With r2SCAN, we obtain for Li_Zn at the Zn core of the 30° Shockley partial dislocation in zinc sulphide (F4̄3m) (Burgers vector 1/6⟨112⟩, line along ⟨110⟩, glide plane (111), core structure: glide set, unreconstructed, one defect per 15.2 Å of line) a dNN(Li) at the dislocation core, q = -1 of 2.27 Å, a Löwdin charge on Li at the dislocation core in charge state -1 of 0.62 e, a distance of the lowest-energy site from the dislocation core centre, charge state -1 of 0.1 Å and an excess Voronoi volume, in the undecorated dislocation core, of the lowest-energy site for defect charge -1 of 14.1 %.

With r2SCAN, we obtain for Li_i at the 90° C-core Shockley partial in silicon carbide (F4̄3m) (Burgers vector 1/6⟨112⟩, line along ⟨110⟩, glide plane (111), core structure: glide set, with the double-period reconstruction, one defect per 12.3 Å of line) a dNN(Li) at the dislocation core, q = +1 of 1.91 Å, a Löwdin charge on Li at the dislocation core in charge state +1 of 0.78 e, a distance of the lowest-energy site from the dislocation core centre, charge state +1 of 2.3 Å and an excess Voronoi volume, in the undecorated dislocation core, of the lowest-energy site for defect charge +1 of 4.3 %.